Simulation summary

According to rev-vdW-DF2, the reaction Ru(Me-amd)2(CO)2* + H* → Ru(Me-amd)(CO)2* + HMe-amd* on Ru(0001) precovered with 5.0 H per nm² (1.59 nm² cell, HMe-amd: N,N'-dimethylacetamidine, Me-amd: N,N'-dimethylacetamidinate) (remark: the saddle has no imaginary mode on a rigid slab; the search may have missed a lower arrangement of the layer; the barrier may be too low, as DFT didn't follow the whole path; DFT didn't follow the whole path) has a length of the breaking Ru-N bond in the transition state of 2.12 Å, a TS N···H distance (bond formation) of 2.22 Å, a q_Bader(ads) at the TS of -1.15 e and a zero-point energy contribution to the forward activation barrier of 0.00 eV.
At the rev-vdW-DF2 level, the reaction Ru(Me-amd)2(CO)* → Ru(Me-amd)(CO)* + Me-amd* on Ru/Si-terminated CsCl-type RuSi(110) (Me-amd: N,N'-dimethylacetamidinate) shows a length of the breaking Ru-N bond in the transition state of 2.94 Å, an imaginary frequency of the transition state (magnitude, rigid slab) of 71 cm^-1, a q_Bader(ads) at the TS of -1.05 e and a zero-point energy contribution to the forward activation barrier of -0.02 eV.